First-principles data

When rhombohedral Ca3CoLiO6 (R-3c, #167) is calculated with r2SCAN, the magnetization M is 0.2 μB/atom.
We ran r2SCAN on Al2Zr2S2F7 (I4/mmm) and found that its G-modulus is 68 GPa and its Young's modulus of elasticity is 171 GPa.
When the (001) face of orthorhombic ordered WSe0.5S1.5 (Cmce, #64) is calculated with r2SCAN, the ionisation energy is 5.5 eV.
We ran r2SCAN on monoclinic Li2LuN3Si (C2/m, #12) and found that its bulk modulus K is 91 GPa.
We ran r2SCAN on monoclinic ordered Cs0.5Rb0.5Hf2Zr2N5 (Pm, #6) and found that its bulk modulus K is 169 GPa.
We ran r2SCAN on monoclinic ordered Zn2Ga0.5Al0.5AsSe2 (P2, #3) and found that its G-modulus is 34 GPa and its Young's modulus of elasticity is 87 GPa.
We ran r2SCAN on beta″-Al3Mg and found that its formation energy is 0.0 eV per atom.
We ran r2SCAN on an O interstitial defect in orthorhombic ordered TiGe0.5Si1.5 (Pmmn, #59) and found that its binding energy Eb of one inserted O atom is 1.05 eV, its ΔV_rel(O_i) is 12.9 Å3 and its net cell magnetic moment change ΔM for one added O atom is 0.00 Bohr magnetons.
When orthorhombic Ga2NaPt (Pnma, #62) is calculated with r²SCAN+rVV10, the bulk modulus K is 71 GPa.
We ran r2SCAN on Ba2C3 (Pnnm) and found that its bulk modulus K is 50 GPa.
We ran the study of a defect (r²SCAN, against HSE06's band edges) on substitutional Ca on the Dy site in monoclinic Dy9F11H4Nd6O15 (Cm, #8) and found that its dopant formation energy ΔEf at EF = E_VBM + Eg/2 is 1.27 eV.
When tetragonal Ge15PoSb32Zn16 (P-4, #81) is calculated with HSEsol, the magnetization M is 0.0 μB/atom.